Formula & Space group & Case & Functional & Mean nearest-neighbour (NN) spacing [angstrom] & Shortest Pt–neighbor distance in the first coordination shell [angstrom] & Largest Pt–ligand distance in the first coordination shell [angstrom] \\
\hline
rhombohedral Mg₂Sc₂Pt₃ & R-3m, rhombohedral & ε_biax = +3% in the (0001) plane, all other strains zero & r2SCAN & 2.720 & 2.707 & 3.195 \\